Calculated properties

Task: estimate the binary-encounter-Bethe (BEB) theory on G0W0 levels//ωB97X-D3(BJ) result for gaseous VCl3(NHtBu) (name: (tert-butylamido)trichlorovanadium) (remark: not checked against measurements).
Answer: electron-impact ionization rate coefficient (Maxwellian electrons, kT = 2 eV) 5e-16 m³/s, electron-impact ionization rate coefficient (Maxwellian electrons, kT = 3 eV) 4.7e-15 m³/s, electron-impact ionization rate coefficient (Maxwellian electrons, kT = 5 eV) 3.4e-14 m³/s and electron-impact ionization rate coefficient (Maxwellian electrons, kT = 10 eV) 1.9e-13 m³/s

Q: What does binary-encounter-Bethe (BEB) theory on G0W0 levels//ωB97X-D3(BJ) give for gaseous MoCl4(OMe) (name: tetrachloro(methoxo)molybdenum) (remark: not checked against measurements)?
A: The electron-impact ionization rate coefficient (Maxwellian electrons, kT = 2 eV) is 5.2e-16 m³/s, the electron-impact ionization rate coefficient (Maxwellian electrons, kT = 3 eV) is 4.7e-15 m³/s, the electron-impact ionization rate coefficient (Maxwellian electrons, kT = 5 eV) is 3.2e-14 m³/s and the electron-impact ionization rate coefficient (Maxwellian electrons, kT = 10 eV) is 1.7e-13 m³/s.

Task: estimate the binary-encounter-Bethe (BEB) theory on G0W0 levels//ωB97X-D3(BJ) result for gaseous Ir(CO)4 (name: tetracarbonyliridium) (remark: not checked against measurements).
Answer: electron-impact ionization rate coefficient (Maxwellian electrons, kT = 2 eV) 7.2e-16 m³/s, electron-impact ionization rate coefficient (Maxwellian electrons, kT = 3 eV) 4.3e-15 m³/s, electron-impact ionization rate coefficient (Maxwellian electrons, kT = 5 eV) 2.4e-14 m³/s and electron-impact ionization rate coefficient (Maxwellian electrons, kT = 10 eV) 1.2e-13 m³/s

Q: What does binary-encounter-Bethe (BEB) theory on G0W0 levels//ωB97X-D3(BJ) give for gaseous TiCl(OH)3 (name: chlorotrihydroxotitanium) (remark: not checked against measurements)?
A: The electron-impact ionization rate coefficient (Maxwellian electrons, kT = 2 eV) is 2.1e-16 m³/s, the electron-impact ionization rate coefficient (Maxwellian electrons, kT = 3 eV) is 2.1e-15 m³/s, the electron-impact ionization rate coefficient (Maxwellian electrons, kT = 5 eV) is 1.5e-14 m³/s and the electron-impact ionization rate coefficient (Maxwellian electrons, kT = 10 eV) is 8.4e-14 m³/s.

Q: What does binary-encounter-Bethe (BEB) theory on G0W0 levels//ωB97X-D3(BJ) give for gaseous EtCOOH (name: propionic acid) (remark: not checked against measurements)?
A: The electron-impact ionization rate coefficient (Maxwellian electrons, kT = 2 eV) is 1.1e-16 m³/s, the electron-impact ionization rate coefficient (Maxwellian electrons, kT = 3 eV) is 1.2e-15 m³/s, the electron-impact ionization rate coefficient (Maxwellian electrons, kT = 5 eV) is 9.9e-15 m³/s and the electron-impact ionization rate coefficient (Maxwellian electrons, kT = 10 eV) is 6.2e-14 m³/s.

Q: What does binary-encounter-Bethe (BEB) theory on Hartree-Fock orbitals with an ωB97M-V threshold give for gaseous TiFCl2 (name: dichlorofluorotitanium) (remark: not checked against measurements)?
A: The electron-impact ionization rate coefficient (Maxwellian electrons, kT = 2 eV) is 1.3e-16 m³/s, the electron-impact ionization rate coefficient (Maxwellian electrons, kT = 3 eV) is 1.4e-15 m³/s, the electron-impact ionization rate coefficient (Maxwellian electrons, kT = 5 eV) is 1.1e-14 m³/s and the electron-impact ionization rate coefficient (Maxwellian electrons, kT = 10 eV) is 6.2e-14 m³/s.

Q: What does binary-encounter-Bethe (BEB) theory on Hartree-Fock orbitals with an ωB97M-V threshold give for gaseous Me-amd (name: the neutral radical of the N,N'-dimethylacetamidinato ligand) (remark: not checked against measurements)?
A: The electron-impact ionization rate coefficient (Maxwellian electrons, kT = 2 eV) is 3e-16 m³/s, the electron-impact ionization rate coefficient (Maxwellian electrons, kT = 3 eV) is 2.3e-15 m³/s and the electron-impact ionization rate coefficient (Maxwellian electrons, kT = 5 eV) is 1.6e-14 m³/s.

Task: estimate the binary-encounter-Bethe (BEB) theory on Hartree-Fock orbitals with an ωB97M-V threshold result for gaseous TeMe(NEt2) (name: (diethylamido)(methyl)tellurium) (remark: not checked against measurements).
Answer: electron-impact ionization rate coefficient (Maxwellian electrons, kT = 2 eV) 1.1e-15 m³/s, electron-impact ionization rate coefficient (Maxwellian electrons, kT = 3 eV) 6.6e-15 m³/s, electron-impact ionization rate coefficient (Maxwellian electrons, kT = 5 eV) 3.5e-14 m³/s and electron-impact ionization rate coefficient (Maxwellian electrons, kT = 10 eV) 1.6e-13 m³/s

Task: estimate the binary-encounter-Bethe (BEB) theory on Hartree-Fock orbitals with an ωB97M-V threshold result for gaseous MnCp(CO)2(N2) (name: dicarbonyl(cyclopentadienyl)(dinitrogen)manganese) (remark: not checked against measurements).
Answer: electron-impact ionization rate coefficient (Maxwellian electrons, kT = 2 eV) 7e-16 m³/s, electron-impact ionization rate coefficient (Maxwellian electrons, kT = 3 eV) 4.3e-15 m³/s, electron-impact ionization rate coefficient (Maxwellian electrons, kT = 5 eV) 2.5e-14 m³/s and electron-impact ionization rate coefficient (Maxwellian electrons, kT = 10 eV) 1.3e-13 m³/s

Q: What does binary-encounter-Bethe (BEB) theory on G0W0 levels//ωB97X-D3(BJ) give for gaseous Mo(CO)2(CNMe) (name: dicarbonyl(methyl isocyanide)molybdenum) (remark: not checked against measurements)?
A: The electron-impact ionization rate coefficient (Maxwellian electrons, kT = 2 eV) is 2.1e-15 m³/s, the electron-impact ionization rate coefficient (Maxwellian electrons, kT = 3 eV) is 9.9e-15 m³/s, the electron-impact ionization rate coefficient (Maxwellian electrons, kT = 5 eV) is 4.3e-14 m³/s and the electron-impact ionization rate coefficient (Maxwellian electrons, kT = 10 eV) is 1.7e-13 m³/s.

Q: What does binary-encounter-Bethe (BEB) theory on G0W0 levels//ωB97X-D3(BJ) give for gaseous H2S2 (name: disulfane) (remark: not checked against measurements)?
A: The electron-impact ionization rate coefficient (Maxwellian electrons, kT = 2 eV) is 3.1e-16 m³/s, the electron-impact ionization rate coefficient (Maxwellian electrons, kT = 3 eV) is 2.4e-15 m³/s, the electron-impact ionization rate coefficient (Maxwellian electrons, kT = 5 eV) is 1.4e-14 m³/s and the electron-impact ionization rate coefficient (Maxwellian electrons, kT = 10 eV) is 6.8e-14 m³/s.

Task: estimate the binary-encounter-Bethe (BEB) theory on G0W0 levels//ωB97X-D3(BJ) result for gaseous PtCp(OH) (name: (cyclopentadienyl)(hydroxo)platinum) (remark: not checked against measurements).
Answer: electron-impact ionization rate coefficient (Maxwellian electrons, kT = 2 eV) 9.8e-16 m³/s, electron-impact ionization rate coefficient (Maxwellian electrons, kT = 3 eV) 6.4e-15 m³/s, electron-impact ionization rate coefficient (Maxwellian electrons, kT = 5 eV) 3.5e-14 m³/s and electron-impact ionization rate coefficient (Maxwellian electrons, kT = 10 eV) 1.6e-13 m³/s

Task: estimate the binary-encounter-Bethe (BEB) theory on G0W0 levels//ωB97X-D3(BJ) result for gaseous Cr(acac)2 (name: bis(acetylacetonato)chromium) (remark: not checked against measurements).
Answer: electron-impact ionization rate coefficient (Maxwellian electrons, kT = 2 eV) 1.2e-15 m³/s, electron-impact ionization rate coefficient (Maxwellian electrons, kT = 3 eV) 8e-15 m³/s, electron-impact ionization rate coefficient (Maxwellian electrons, kT = 5 eV) 4.8e-14 m³/s and electron-impact ionization rate coefficient (Maxwellian electrons, kT = 10 eV) 2.4e-13 m³/s

Q: What does binary-encounter-Bethe (BEB) theory on Hartree-Fock orbitals with an ωB97M-V threshold give for gaseous TaF3Cl2 (name: dichlorotrifluorotantalum) (remark: not checked against measurements)?
A: The electron-impact ionization rate coefficient (Maxwellian electrons, kT = 2 eV) is 5.9e-17 m³/s and the electron-impact ionization rate coefficient (Maxwellian electrons, kT = 3 eV) is 8.1e-16 m³/s.

Task: estimate the binary-encounter-Bethe (BEB) theory on G0W0 levels//ωB97X-D3(BJ) result for gaseous ZrClI (name: chloroiodozirconium) (remark: not checked against measurements).
Answer: electron-impact ionization rate coefficient (Maxwellian electrons, kT = 2 eV) 1.1e-15 m³/s, electron-impact ionization rate coefficient (Maxwellian electrons, kT = 3 eV) 6.6e-15 m³/s, electron-impact ionization rate coefficient (Maxwellian electrons, kT = 5 eV) 3.3e-14 m³/s and electron-impact ionization rate coefficient (Maxwellian electrons, kT = 10 eV) 1.4e-13 m³/s

Task: estimate the binary-encounter-Bethe (BEB) theory on G0W0 levels//ωB97X-D3(BJ) result for gaseous SiF2ClI (name: chlorodifluoroiodosilane) (remark: not checked against measurements).
Answer: electron-impact ionization rate coefficient (Maxwellian electrons, kT = 2 eV) 2.5e-16 m³/s, electron-impact ionization rate coefficient (Maxwellian electrons, kT = 3 eV) 2.2e-15 m³/s, electron-impact ionization rate coefficient (Maxwellian electrons, kT = 5 eV) 1.6e-14 m³/s and electron-impact ionization rate coefficient (Maxwellian electrons, kT = 10 eV) 8.4e-14 m³/s